{"compound": "Zr5Ru6Al", "space_group": "C2/m", "system": "Hf substituting for Zr (site 3 of 3), 1 in 10", "method": "optB88-vdW", "remark": "doubtful: it includes the strain energy of another functional's geometry", "substitution energy [eV]": -0.29}
{"compound": "Nb8As3P5", "space_group": "Amm2", "system": "Si substituting for P (site 4 of 4), 1 in 10", "method": "DFT-HSE06", "remark": "doubtful: it includes the strain energy of another functional's geometry", "substitution energy [eV]": 1.68}
{"compound": "ordered Hf0.5Zr0.25Ti0.25N", "space_group": "No. 123", "system": "B substituting for N (next to 4 Hf and 2 Zr), substitution level 1/16", "method": "DFT-r2SCAN", "substitution energy [eV]": 2.44}
{"compound": "Fe7B3", "space_group": "P63mc", "system": "S substituting for B, 1 in 12", "method": "DFT-r2SCAN", "remark": "doubtful: it includes the strain energy of another functional's geometry", "substitution energy [eV]": 0.62}
{"compound": "Pd-Au-In compound Pd12AuIn3", "space_group": "No. 123", "system": "Pb substituting for In (site 2 of 2), substitution level 1/6", "method": "DFT-PBEsol", "substitution energy [eV]": 0.74}
{"compound": "lithium silver aluminum sulfide (LiAgAl2S4)", "space_group": "No. 82", "system": "P substituting for S, substitution level 1/16", "method": "DFT-r2SCAN", "substitution energy [eV]": 2.63}
{"compound": "D022 NbAl3", "space_group": "I4/mmm", "system": "As substituting for Nb, 1 in 9", "method": "PET-OMAD-S (machine-learned potential)", "substitution energy [eV]": 3.03}
{"compound": "hafnium nickel phosphide (Hf2Ni12P7)", "space_group": "No. 174", "system": "Ti substituting for Hf (15-fold site), substitution level 1/4", "method": "DFT-HSE06", "substitution energy [eV]": 0.54}
{"compound": "Ga3Al4P4As3", "space_group": "No. 160", "system": "Sb substituting for P (site 2 of 4), substitution level 1/12", "method": "DFT-PBEsol", "substitution energy [eV]": 0.88}
{"compound": "double perovskite Cs2NaTbCl6", "system": "Br substituting for Cl, substitution level 1/18", "method": "MACE-MPA-0 (machine-learned potential)", "substitution energy [eV]": 0.47}
{"compound": "Ir-In compound IrIn3", "space_group": "No. 63", "system": "Hg substituting for In (3-fold site), substitution level 1/18", "method": "MACE-MPA-0 (machine-learned potential)", "substitution energy [eV]": 0.55}
{"compound": "epsilon-FeSi-type NiSi", "system": "Co substituting for Si, substitution level 1/16", "method": "PET-OMat-S (machine-learned potential)", "substitution energy [eV]": -1.19}
{"compound": "ordered CdSe0.75Te0.25", "space_group": "No. 6", "system": "Cl substituting for Se (site 3 of 3), substitution level 1/12", "method": "DFT-r2SCAN", "substitution energy [eV]": 0.51}
{"compound": "tantalum aluminum silicide (Ta4AlSi)", "space_group": "No. 97", "system": "W substituting for Ta, substitution level 1/16", "method": "DFT-HSE06", "substitution energy [eV]": 0.81}
{"compound": "niobium boride (NbB2)", "space_group": "No. 164", "system": "O substituting for B, substitution level 1/36", "method": "DFT-HSE06", "remark": "doubtful: it includes the strain energy of another functional's geometry", "substitution energy [eV]": 1.33}
{"compound": "TaW3Se5Te3", "space_group": "No. 156", "system": "P substituting for Se (site 1 of 5), substitution level 1/15", "method": "DFT-HSE06", "remark": "doubtful: it includes the strain energy of another functional's geometry", "substitution energy [eV]": 1.29}
{"compound": "strontium tin oxide (Sr2SnO4)", "space_group": "No. 138", "system": "Pb substituting for Sr, substitution level 1/8", "method": "DFT-HSE06", "substitution energy [eV]": 4.15}
{"compound": "scandium iron germanide (ScFeGe)", "space_group": "No. 129", "system": "Cr substituting for Fe, substitution level 1/8", "method": "PET-OMat-S (machine-learned potential)", "substitution energy [eV]": 0.27}
{"compound": "Hf-Ni-Cu-In compound HfNiCuIn", "space_group": "No. 216", "system": "Sc substituting for Hf, substitution level 1/8", "method": "BLYP", "remark": "doubtful: it includes the strain energy of another functional's geometry", "substitution energy [eV]": -0.51}
{"compound": "ruthenium hydride (RuH)", "space_group": "No. 225", "system": "Mn substituting for Ru, substitution level 1/16", "method": "DFT-r2SCAN", "substitution energy [eV]": -0.76}
{"compound": "HfSeTe", "space_group": "No. 156", "system": "As substituting for Se (site 1 of 4), substitution level 1/16", "method": "rev-vdW-DF2", "remark": "doubtful: it includes the strain energy of another functional's geometry", "substitution energy [eV]": 1.78}
{"compound": "barium cobalt zinc nitride (Ba2CoZnN)", "space_group": "No. 123", "system": "Ir substituting for Co, substitution level 1/6", "method": "DFT-r2SCAN", "substitution energy [eV]": -1.03}
{"compound": "BeGePAs", "space_group": "No. 24", "system": "C substituting for P, substitution level 1/16", "method": "DFT-HSE06", "remark": "doubtful: it includes the strain energy of another functional's geometry", "substitution energy [eV]": 3.03}
{"compound": "Ca-Ag-Cu-Sn compound Ca2AgCu3Sn4", "space_group": "No. 21", "system": "Zr substituting for Ca, substitution level 1/6", "method": "DFT-r2SCAN", "remark": "doubtful", "substitution energy [eV]": 1.47}
{"compound": "Ruddlesden-Popper K3Ni2F7", "system": "Sr substituting for K (9-fold site), substitution level 1/6", "method": "r²SCAN+rVV10", "remark": "not the ground state", "substitution energy [eV]": -0.89}
{"compound": "V-W compound V3W5", "space_group": "No. 229", "system": "Ti substituting for W (next to 6 V and 2 W), substitution level 1/20", "method": "r²SCAN+SOC", "substitution energy [eV]": 0.31}
{"compound": "Nb-V-Mo compound Nb3V8Mo", "space_group": "No. 156", "system": "Zr substituting for Nb (next to 4 Nb and 12 V), substitution level 1/9", "method": "r²SCAN+D3(BJ)-ATM", "substitution energy [eV]": 0.44}
{"compound": "Cs-K-Zn-Sn compound CsKZnSn", "space_group": "No. 11", "system": "Si substituting for Sn, substitution level 1/8", "method": "TM", "remark": "doubtful: it includes the strain energy of another functional's geometry", "substitution energy [eV]": 0.60}
{"compound": "PdTe2", "space_group": "P-3m1", "system": "Ag substituting for Pd, 1 in 9", "method": "DFT-r2SCAN", "substitution energy [eV]": 1.16}
{"compound": "calcium rhodium nitride (CaRhN)", "space_group": "No. 131", "system": "Al substituting for Rh, substitution level 1/8", "method": "DFT-PBEsol", "substitution energy [eV]": -0.51}
{"compound": "Mg-Mn-Pt compound MgMnPt2", "space_group": "No. 123", "system": "Mo substituting for Mn, substitution level 1/8", "method": "DFT-PBEsol", "remark": "not the ground state", "substitution energy [eV]": 1.51}
{"compound": "ordered CdS0.6Te0.4", "space_group": "No. 8", "system": "Sb substituting for Te, substitution level 1/6", "method": "r²SCAN+rVV10", "remark": "doubtful: it includes the strain energy of another functional's geometry", "substitution energy [eV]": 1.66}